Computed values

Mg3CdTe4 [P-43m], interstitial Ru, an ordered alloy
functional: r2SCAN+rVV10 with HSE06 band edges
remark: a lower state may be missing; spin-orbit coupling matters here, and is left out; less sure for a partly filled d or f shell; the host's gap may be too narrow
ε(+2/+1) − Ev: 0.55 eV
Ec − ε(+2/+1): 2.20 eV
ε(+1/0) − Ev: 1.56 eV
Ec − ε(+1/0): 1.19 eV
ε(0/−1) − Ev: 2.42 eV
Ec − ε(0/−1): 0.34 eV

bare Al(111) surface, surface Al atom (bonded to 9 Al, and to Si of the adsorbate; 0.2 Å above the adsorbate-free surface's top heavy atom) beside the adsorbed product of the step SiH3(NiPr2) → SiH3* + NiPr2*, coverage 0.91 per nm²
functional: r2SCAN ΔSCF on r2SCAN+rVV10 geometries
remark: its lab check passed, but had no case like this; the product may have lower forms
Al 2p3/2 BE (vs. EF, one-point calibration to experiment): 72.50 eV
Al 2p3/2 BE shift from the substrate signal: -0.15 eV
initial-state contribution to the Al 2p3/2 core-level shift relative to the substrate peak: -0.18 eV
final-state relaxation term in BE(Al 2p3/2) − BE(substrate Al 2p3/2): 0.03 eV

Si2CN4 [Aea2], Y on Si's site
functional: hybrid DFT (HSE06)
nearest-neighbor Y-N distance (charge state +3): 2.30 angstrom
distance of the Y atom from the lattice site, charge +3: 2.03 angstrom
nearest-neighbor Y-N distance (charge state 0): 2.18 angstrom
distance of the Y atom from the lattice site, charge 0: 0.95 angstrom
nearest-neighbor Y-N distance (charge state -1): 2.18 angstrom
distance of the Y atom from the lattice site, charge -1: 0.63 angstrom

bare Re(0001) surface, surface Re atom (bonded to 9 Re, and to Si of the adsorbate; level with the adsorbate-free surface's top heavy atom; one of 2 alike) beside the adsorbed product of the step SiMe3(NMe2) → SiMe3* + NMe2*, coverage 0.95 per nm²
functional: RPBE ΔSCF on r2SCAN+rVV10 geometries
remark: its lab check passed, but had no case like this; the product may have lower forms
Re 4f7/2 BE (vs. EF, one-point calibration to experiment): 40.31 eV
Re 4f7/2 BE shift from the substrate signal: -0.12 eV

cubic iridium [Fm-3m], (111) cleavage through a layer of substitutional Os on Ir sites, 3.91 Os per nm² or 1 per 4 primitive cells of the plane, neutral cell, cut between atomic planes 2.22 Å apart
functional: DFT (r2SCAN)
remark: this method missed its lab check
E_seg per Os atom (bulk → relaxed cleavage surface, negative values weaken cohesion): 0.28 eV
relative change in relaxed cleavage energy compared with the pristine crystal: 3.5 %

amorphous indium gallium zinc oxide with an atomic ratio of In:Ga:Zn = 1:2:1, In atom (bonded to 5 O; to 6 O without the defect; 2.84 Å from the defect) at an O vacancy holding one H (charge +1; as H on metal; the missing O was bonded to 1 In and 2 Ga; nearest metals Ga at 1.6 Å, Ga at 2.8 Å, In at 2.8 Å, In at 2.9 Å and Zn at 3.2 Å)
functional: DFT (r2SCAN)
remark: not checked against measurements; a learned potential made the glass; without the cell's charged background, about 0.2 eV higher per unit of positive charge; with the core hole its sign may differ
initial-state In 1s core-level binding energy shift relative to the In average in the defect-free film: -0.07 eV
initial-state In 1s core-level shift (CLS) from the same atom's binding energy in the pristine structure: 0.18 eV

rutile titanium dioxide, Pd_Ti, charge +2, spin 1, about Cs symmetry, nucleus: O with 1 Pd at 1.94 Å and 2 Ti at 2.14 to 2.18 Å, with the most spin, mean of 2 alike
functional: r2SCAN on HSE06 geometries
remark: a lower, rearranged state exists
e²qQ/h for ¹⁷O: -6.82 MHz
∫(ρ↑ − ρ↓) dV over the atom's Voronoi cell: 0.655 electrons

gaseous Sn(CH3N(CH3)NH)Cl
functional: ωB97X-D3(BJ)
permanent electric dipole moment (μ): 3.39 D